Calculated properties

## monoclinic ZrO2, lanthanum incorporated on the zirconium sublattice, charge -1, atom: Zr with 7 O at 1.98 to 2.27 Å, 4.0 Å from the defect
HSE06 ΔSCF on r2SCAN geometries results
remark: such values missed their lab check, which had only other elements
Zr 3d XPS chemical shift relative to the defect-free host: -0.31 eV